First-principles data

r²SCAN+rVV10 gives AgIn3P2Se2 in P-4m2, No. 115 a κ_lat along the a axis at 300 K from the phonon Boltzmann equation in r2SCAN of 2.12 W/mK, a r2SCAN lattice thermal conductivity κL in the b direction at 300 K from the phonon Boltzmann equation of 2.12 W/mK, a κL,c(300 K) from DFT (r2SCAN) + phonon BTE of 0.65 W/mK, a phonon mean free path at 50% cumulative lattice thermal conductivity at 300 K (BTE, r2SCAN) of 10.5 nm, an isotropic average of the lattice thermal conductivity tensor at 300 K without isotopic disorder (phonon Boltzmann equation, r2SCAN meta-GGA) of 1.64 W/mK and a proportion of heat-carrying phonon scattering due to four-phonon interactions in an r2SCAN BTE calculation at 300 K of 34.6 %.
r²SCAN gives Ti3MoNi in R3m, No. 160 an imaginary part of the interband dielectric function averaged over 800–2500 nm of 62.4, a spectrally averaged (700–1350 nm) volume-normalised absorption of a small nanosphere in water of 2.96 μm² per μm³ and a spectrally averaged (400–700 nm) volume-normalised absorption of a small nanosphere in water of 11.2 μm² per μm³.
r²SCAN's bands fitted to HSE06's (with spin-orbit coupling) predicts that Bi4Ga2S9 in P-3c1, No. 165 has an Eg of the adopted band structure in HSE06 with spin-orbit interaction of 0.74 eV.
HSE predicts that BaAlBO4 in Cm, No. 8 (remark: without LO-TO splitting) has a maximum zone-center phonon frequency (no LO-TO splitting) of 1001 1/cm.
GGA-PBEsol gives Ga2SiO5 in P-1, No. 2 (temperature: 300, grain: 20) a κ_lat,c (300 K, BTE, PBEsol) of 7.69 W/mK.
r²SCAN predicts that ErMnNi4 in F-43m, No. 216 has a heat of formation of -0.4 eV/atom.
r²SCAN predicts that HgCd2Te3 in Cc, No. 9 has a volume per atom of 35 Å³ per atom.
HSE gives Al2Ge2O7 in C2/c, No. 15 a calculated band gap Eg of 5.6 eV.
r²SCAN gives HfZrC in Imma, No. 74 a volume per atom of 17 Å³ per atom.
r²SCAN+rVV10 gives MgGa2PbAs4 in I-42m, No. 121 a total magnetic moment per atom of 0.0 μB per atom.
HSE06+D3 predicts that Ge3Te4 in R-3m (remark: without scattering by electrons; metallic, and in good metals electrons carry most of the heat; the lattice part leaves out scattering by electrons, so may be too high) has a r²SCAN Wiedemann-Franz electronic thermal conductivity κel at 300 K of 10.00 W/mK, a phonon thermal conductivity along a at 300 K from the BTE with HSE06 force constants of 3.30 W/mK, a κph,b (300 K, HSE06 BTE) of 3.30 W/mK, a lattice thermal conductivity along the c axis at 300 K (BTE, HSE06) of 1.37 W/mK, a phonon thermal conductivity in the direction of highest conductivity at 300 K from HSE06 Boltzmann transport calculations of 3.30 W/mK and a direction-averaged LTC in the isotopically pure limit at 300 K (phonon BTE at the HSE06 level) of 2.70 W/mK.
r²SCAN gives FeSi-type CrSi a shear elastic modulus of 113 GPa and a Young modulus of 274 GPa. As measured, it has a Young's modulus of 269.78 GPa.
r²SCAN gives the (11-20) surface of YRu3B2 in P6/mmm a vacuum work function of 3.9 eV.
r²SCAN gives Ta2V3Si in P63/mmc, No. 194 a volume per atom of 15 Å³ per atom.
r²SCAN predicts that Li2BaSiTe4 in I-42m, No. 121 has a lattice thermal conductivity along the most conductive direction at 300 K (BTE, r2SCAN) of 2.11 W/mK.
derived from AMSET without the carriers' screening of phonons (r²SCAN's bands fitted to HSE06's, with spin-orbit coupling), and from the phonons' Boltzmann equation (r²SCAN) predicts that Mg3CdS4 in P-43m has a dimensionless figure of merit at 900 K, optimized over hole concentration, with the phonon thermal conductivity scaled from 300 K of 0.212.
r²SCAN gives Fe2MnSi in F-43m, No. 216 a heat of formation of -0.2 eV/atom.
r²SCAN predicts that La3Ag2Tl in P-3m1, No. 164 has a largest local moment of 0.12 μB, a spontaneous magnetization of 0.03 T, an absolute DOS spin polarization at EF of 31 % and a min(E_non-FM) − EFM of 4 meV per magnetic atom.
r²SCAN gives a (113)-oriented Ti6ON2 surface in P42/mnm, No. 136 a surface energy per unit area of 2.3 J/m².
r²SCAN+rVV10 gives Ti5Bi in P-62m, No. 189 a ρ of 6.82 g/cm3, an energy relative to the most stable decomposition products of 108 meV/atom, a cohesive energy Ec of 4.54 eV/atom and a Fermi-level density of states of 0.98 per eV per atom.
r²SCAN predicts that Bi3(TeO6)(BO3) in P63, No. 173 has a bulk elastic modulus of 70 GPa.
r²SCAN gives Ni3TeO6 in R3, No. 146 a bulk elastic modulus of 186 GPa.
HSE gives Li2Zn3Ti6O16 in P21, No. 4 a heat of formation of -2.8 eV/atom.
r²SCAN gives a (31-2)-oriented Ti3Nb2Mo surface in C2/m, No. 12 a surface energy per unit area of 2.1 J/m².
r²SCAN+rVV10 gives the (010) surface of As2S5 in P21/c a surface energy per unit area of 0.2 J/m².
GGA-PBEsol predicts that YPt4 in Imma, No. 74 has a ρ of 17.24 g/cm3, an energy relative to the most stable decomposition products of 32 meV/atom and a Fermi-level density of states of 0.65 per eV per atom.
Meep, on r²SCAN gives Pr4BiTe3 in I4/mmm, No. 139 a wire-grid extinction ratio (ER) at λ = 365 nm of 16.7 dB and a transmission of the wire grid at 365 nm of 70 %.
r²SCAN gives Ag2B2SeS3 in C2 a heat of formation of -0.3 eV/atom.
r²SCAN predicts that Sr2GeO4 in P-3m1, No. 164 has a volume per atom of 17 Å³ per atom.
r²SCAN predicts that NaErF4 in I41/amd, No. 141 has a heat of formation of -4.0 eV/atom.
r²SCAN gives Zr3TaC3N in R3m, No. 160 a shear elastic modulus of 189 GPa and a Young modulus of 457 GPa.
r²SCAN predicts that LaY2Mg2 in I4/mmm has a bulk elastic modulus of 38 GPa.